Calculated properties

Compound & Space group & Functional & Ordinary refractive index at 589 nm & Refractive index along the c axis at 589 nm \\
\hline
NiSbAsO6 & P-31c & r2SCAN+U shifted to the HSE06 gap & 2.01 & 1.93 \\